Simulation summary

Sb2S3 (antimony sulfide), ultrathin sheet, uniaxially strained by +4.8% along a shortest lattice vector / DFT-PBE / CBM depth below vacuum 5.51 eV
half-Heusler LuNiBi, -1.5% isotropic strain within the (001) plane / MACE-MPA-0+D3(BJ) (machine-learned potential) (remark: without LO-TO splitting) / maximum zone-center phonon frequency (no LO-TO splitting) 177 1/cm
Mg2CdHgTe4 in Cm / PET-OMat-S (machine-learned potential) / B_0 35 GPa
AgInHf2O6 in P4/mmm / DFT-PBE / crystal density 8.254 g cm⁻³ / average nearest-neighbor distance 2.194 angstrom / unit-cell parameter a 4.069 angstrom / lattice constant c 8.210 angstrom / average Ag-site bond length (12 nearest neighbors) 3.056 angstrom